Computed values

zinc telluride in P6₄22, no. 181, neutral vacant tellurium site (Va_{Te}), μ_Te at the Te-rich limit
functional: r2SCAN+rVV10
formation energy: 2.97 eV

Zr₆O₂N in P3̄1m, no. 162
functional: DFT-r2SCAN
density: 6.76 g/cm^3
ΔE vs. competing phases: 55 meV/atom
cohesive energy per atom: 6.69 eV per atom
electronic density of states at the Fermi level N(EF): 0.32 per eV per atom

PdAu₃(111) surface in I4/mmm, no. 139
functional: DFT-r2SCAN
vacuum work function: 5.09 eV

Ti2Be3Zn in P63/mmc, (11-20) surface
functional: DFT-r2SCAN
surface energy σ: 2.41 J/m²